Within transition-state theory on optB88-vdW//r²SCAN+rVV10, the reaction C4H10N* + H2O → BuNH2 + OH* at a full inhibitor layer of butylamine (bound by BuNH2 → C4H10N* + ½ H2; 6.1 per nm²) on clean W(110) (1.48 nm² surface unit cell, gas-phase pressure of 10 Pa) (remark: r2SCAN+rVV10 missed its lab check on layers' densities and losses) is found to have an Arrhenius activation energy at 250 °C, relative to the adsorbed state of 0.63 eV, a log10 of the forward rate constant from the adsorbed state (s⁻¹) at 250 °C of 3.7 and a base-10 logarithm of the reactive sticking coefficient, 250 °C of -8.8.

Within transition-state theory on optB88-vdW//r²SCAN+rVV10, the reaction Ru(tmm)(CO)3 → Ru(tmm)(CO)2* + CO (Ru(tmm)(CO)3 = tricarbonyl(trimethylenemethane)ruthenium) on clean, unfunctionalized surface of amorphous HfO2 (1.19 nm² surface unit cell, gas-phase pressure of 10 Pa) (remark: r2SCAN+rVV10 missed its lab check on sticking probabilities; one patch of a glass that a learned potential made; the adsorbed molecule has a nearly broken bond) is found to have an Arrhenius activation energy at 250 °C, relative to the adsorbed state of 1.26 eV and a log10 of the forward rate constant from the adsorbed state (s⁻¹) at 250 °C of 1.5.

Within rev-vdW-DF2//r²SCAN+rVV10, an inhibitor layer of CF3C2H4SH (bound by CF3C2H4SH → C3H4SF3* + ½ H2) on clean Cu(111) (1.48 nm² supercell) (remark: r2SCAN+rVV10 missed its lab check on layers' densities and losses) is found to have a full-layer coverage, until sites run out or further molecules gain over 0.9 eV less than the first of 6.1 molecules per nm².

Within transition-state theory on optB88-vdW//r²SCAN+rVV10, the reaction [C4H9S]* + ZnEt2 → Et* + [C4H9S]ZnEt (ZnEt2 = diethylzinc) at a full inhibitor layer of butanethiol (bound by BuSH → C4H9S* + ½ H2; 5.6 per nm²), less one molecule per cell, on clean (100) surface of TiN (1.78 nm² surface unit cell, gas-phase pressure of 10 Pa) (remark: not checked against measurements; the reference layer relaxed to a lower form; with estimated vibrations) is found to have a log10 of the net rate per site in s⁻¹ at 150 °C, ignoring competing reactions of -9.4, a log10 of the net rate per site in s⁻¹ at 250 °C, ignoring competing reactions of -6.7 and a log10 of the net rate per site in s⁻¹ at 350 °C, ignoring competing reactions of -4.9.

The reaction HfCp(NMe2)3 → Hf(NMe2)3* + C5H5* (HfCp(NMe2)3 = (cyclopentadienyl)tris(dimethylamido)hafnium) on O-precovered Ru(0001) (θ = 0.25 ML, hcp hollows, 2×2 structure) (1.01 nm² supercell) was studied in RPBE//r²SCAN+rVV10 (remark: r2SCAN+rVV10 missed its lab check on barriers; from a constrained structure, not a true saddle), where its ΔE‡ relative to the separated reactants equals 2.34 eV.

Within transition-state theory on r²SCAN+rVV10, the reaction O-H* + Ru(EtCp)2 → O-Ru(EtCp)* + EtCpH (Ru(EtCp)2 = bis(ethylcyclopentadienyl)ruthenium) at a full inhibitor layer of 3-hexyne (bound by hexyne + H* → C6H11*; 2.7 per nm²), less one molecule per cell, on amorphous MoO3 with 4.1 OH/nm² (model of the native oxide on Mo) (1.46 nm² surface unit cell, gas-phase pressure of 10 Pa) (remark: not checked against measurements; an unconfirmed saddle; one patch of a glass that a learned potential made; with estimated vibrations) is found to have a log10(ν / s⁻¹) of the reaction out of the adsorbed state at 250 °C of 13.2 and a log10 of the forward rate constant from the adsorbed state (s⁻¹) at 250 °C of -6.7.

Within transition-state theory on ωB97M-V//r²SCAN+rVV10, the reaction [C8H18O3P]* + Mo(CO)6 → [C8H18O3P]Mo(CO)5* + CO at a full inhibitor layer of octylphosphonic acid (bound by OctPO3H2 + OH* → PC8H18O3* + H2O; 4.1 per nm²) on a-SiO2 (4.1 OH/nm²) (1.45 nm² surface unit cell, gas-phase pressure of 10 Pa) (remark: not checked against measurements; a higher saddle may lie on the way; one patch of a glass that a learned potential made; the slab has a lower form; with estimated vibrations) is found to have an Arrhenius activation energy at 250 °C, relative to the adsorbed state of 3.03 eV, a log10 of the forward rate constant from the adsorbed state (s⁻¹) at 250 °C of -17.1, a base-10 logarithm of the reverse rate coefficient in s⁻¹ at 250 °C of 11.9 and a base-10 logarithm of the reactive sticking coefficient, 250 °C of -29.2.

The reaction Si3H8 → SiH(SiH3)2* + H* on Si0.5Ge0.5(100)-2×1 surface with one chlorine atom bonded to each end of every dimer (1.22 nm² supercell) was studied in rev-vdW-DF2//r²SCAN+rVV10 (remark: not checked against measurements; one random arrangement of the alloy), where its reaction energy from the separated reactants to the adsorbed products equals 0.19 eV.

Within optB88-vdW//r²SCAN+rVV10, tricarbonyl(trimethylenemethane)ruthenium adsorbed on a full inhibitor layer of trimethoxy(propyl)silane (bound by Si(nPr)(OMe)3 → SiC6H15O3* + ½ H2; 1.4 per nm²) on clean Co(0001) (1.47 nm² supercell) (remark: not checked against measurements; it binds more strongly between the inhibitors) is found to have an energy of molecular adsorption, with negative values meaning bound of -0.67 eV.

Within transition-state theory on rev-vdW-DF2//r²SCAN+rVV10, the reaction Si-H* + MoOCl4 → Si-MoOCl3* + HCl on Si(110), with one H on each top Si atom (1.25 nm² cell, gas at 10 Pa) (remark: this method missed its lab check on sticking probabilities; a lower path may exist; a spin crossing wasn't calculated; an electron probably moves on adsorption; its electronic state is in doubt) is found to have an Arrhenius activation energy at 250 °C, relative to the adsorbed state of 1.49 eV and a log10 of the forward rate constant from the adsorbed state (s⁻¹) at 250 °C of 0.4.

Within transition-state theory on optB88-vdW//r²SCAN+rVV10, the reaction Ta(NMe2)5 → Ta(NMe2)4* + NMe2* (Ta(NMe2)5 = pentakis(dimethylamido)tantalum) at a full inhibitor layer of aniline (bound by aniline → C6H6N* + ½ H2; 3.9 per nm²), less one molecule per cell, on bare cubic TaN(100), distorted (1.54 nm² surface unit cell, gas-phase pressure of 10 Pa) (remark: not checked against measurements; from a constrained structure, not a true saddle; its electronic state is in doubt; the ideal slab's distortion is peculiar to this cell; with estimated vibrations) is found to have an Arrhenius activation energy at 250 °C, relative to the adsorbed state of 2.45 eV, a log10 of the forward rate constant from the adsorbed state (s⁻¹) at 250 °C of -13.4 and a base-10 logarithm of the reactive sticking coefficient, 250 °C of -21.7.